Calculated properties

ordered Mg0.5Cd0.5CoNiIn [P-4m2] by DFT-PBEsol -> DOS within ~0.2 eV of E_F 0.639 states/eV per atom, spin polarization around the Fermi energy 7.47 %, largest single-site spin moment (m_max) 0.451 μB, magneto-crystalline anisotropy energy per atom (positive values indicate an easy axis) -0.006 meV atom⁻¹, magnetocrystalline anisotropy constant K (K > 0 for an easy axis) -0.066 MJ/m³, M_orb for the most magnetic atomic species 0.044 μB
Pd2Ni3In2 [C2/m] by DFT (LDA) -> DOS within ~0.2 eV of E_F 0.674 states/eV per atom
Mn3O [P6_322], using the Mn3N cell parameters by DFT-PBEsol -> DOS within ~0.2 eV of E_F 1.339 states/eV per atom, spin polarization around the Fermi energy -0.61 %, largest single-site spin moment (m_max) 0.926 μB
ScMn2Ga4 [I4/mmm] by WC -> DOS within ~0.2 eV of E_F 0.624 states/eV per atom, spin polarization around the Fermi energy -1.35 %, largest single-site spin moment (m_max) 2.425 μB
D019 Ti3In [P63/mmc], -1% biaxial strain in the (0001) plane by DFT (LDA) -> DOS within ~0.2 eV of E_F 1.047 states/eV per atom
Ca2NiZn2 [Immm] by DFT-r2SCAN -> DOS within ~0.2 eV of E_F 0.644 states/eV per atom
CrAl3 [I4/mmm], uniaxial [001] strain of +2% by DFT (LDA) (remark: not the ground state) -> DOS within ~0.2 eV of E_F 0.587 states/eV per atom, spin polarization around the Fermi energy 27.63 %, largest single-site spin moment (m_max) 1.764 μB, magneto-crystalline anisotropy energy per atom (positive values indicate an easy axis) 0.013 meV atom⁻¹, magnetocrystalline anisotropy constant K (K > 0 for an easy axis) 0.147 MJ/m³, M_orb for the most magnetic atomic species 0.004 μB
B4N2PSb [Cm], (100) in-plane biaxial strain of -3%, no out-of-plane cell relaxation by r²SCAN+rVV10 -> DOS within ~0.2 eV of E_F 0.100 states/eV per atom, mean biaxial stress (tension positive) -15.14 GPa
Co4PdFe [Cm] by DFT-r2SCAN -> DOS within ~0.2 eV of E_F 0.850 states/eV per atom, spin polarization around the Fermi energy -70.11 %, largest single-site spin moment (m_max) 2.905 μB
ordered InGaSe1.5Te1.5 [P2/m] by HSE06+D3(BJ) -> DOS within ~0.2 eV of E_F 0.176 states/eV per atom
TiMoPt4Ag2 [P-4m2] by HISS -> DOS within ~0.2 eV of E_F 0.230 states/eV per atom, spin polarization around the Fermi energy 75.68 %, largest single-site spin moment (m_max) 2.896 μB
MgZrAu [P4/nmm] by rev-vdW-DF2 -> DOS within ~0.2 eV of E_F 0.348 states/eV per atom
Y2NiZn [P2_1/m] by DFT-r2SCAN -> DOS within ~0.2 eV of E_F 0.835 states/eV per atom
BaScB2O6 [R-3] by DFT-r2SCAN -> DOS within ~0.2 eV of E_F 0.491 states/eV per atom
Cu3Al [P63/mmc] by DFT (LDA) -> DOS within ~0.2 eV of E_F 0.315 states/eV per atom
NiAu4 [Immm], on the lattice of PdAu4 by MS0 -> DOS within ~0.2 eV of E_F 0.738 states/eV per atom
Ag2CuAlSe4 [I-4], uniaxial [001] strain of +3.6% by DFT-PBEsol -> DOS within ~0.2 eV of E_F 0.704 states/eV per atom, strain energy 1.890 meV atom⁻¹, longitudinal stress in uniaxial tension (+) or compression (−) 0.829 GPa
V2WSiGe5 [P1], uniaxial [010] strain of -3.6% by DFT (LDA) -> DOS within ~0.2 eV of E_F 0.517 states/eV per atom
ordered TiCuGe0.5Si0.5Sb [P-4m2] by r²SCAN+SOC -> DOS within ~0.2 eV of E_F 0.288 states/eV per atom
BaSn5 [P6/mmm] by r²SCAN+rVV10 (remark: doubtful) -> DOS within ~0.2 eV of E_F 0.389 states/eV per atom
Pt5NiZn4 [P4/mmm] by BEEF-vdW -> DOS within ~0.2 eV of E_F 0.580 states/eV per atom, largest single-site spin moment (m_max) 0.733 μB
Au2Pb5 [R-3m], under 1.5 GPa pressure by r²SCAN-L -> DOS within ~0.2 eV of E_F 0.527 states/eV per atom
Ti3V2C3N2 [I4/mmm], using the Hf3V2C3N2 cell parameters by DFT-HSE06 -> DOS within ~0.2 eV of E_F 0.392 states/eV per atom
PtAgCuAl [Pmmm] by DFT-HSE06 -> DOS within ~0.2 eV of E_F 0.267 states/eV per atom, Fermi-surface average of v_F 9.826 10⁵ m/s